{"compound": "near-interface O vacancy in HfO2/SiO2/strained Si0.75Ge0.25(001) (in-plane lattice constant of Si)", "system": "0.3 Å into the Si0.75Ge0.25 from interface 1, the upper (001) face of Si0.75Ge0.25 against SiO2, total charge 0, reaction: among the atoms of Si-Si + HCl, a step that breaks Si-Si and O-H and forms Si-H and Si-H", "method": "RPBE", "remark": "one path at one site in one model; not checked against measurements", "energy change from the isolated neutral site and gaseous HCl to the initial state [eV]": -0.26}